WMoSe4, sheet / DFT (PBEsol) / in-plane ⟨Y2D⟩: 107.9 N/m
WS2, sheet / DFT (PBE) / in-plane ⟨Y2D⟩: 138.5 N/m